Simulation summary

Ca₄SrSi₂ (Pbam) by r²SCAN -> magnetization M 0.00 μB per atom
Sn4As2Se (R-3m) by r2SCAN+rVV10 -> mass per unit volume 6.50 g/cm3, decomposition energy ΔEd (compound minus competing phases) 29 meV atom⁻¹, crystal binding energy relative to isolated atoms 3.41 eV atom⁻¹, DOS(EF) 0.20 per eV per atom
Sc4C3 (I-43d) by HSE -> computed Eg 0.97 eV
Sc₂CdS₄ (Cmcm) by HSE -> computed Eg 1.87 eV; vs experimental value: Sc2CdS4 (spinel, Fd-3m): optical gap = 2.3 eV (optical absorption)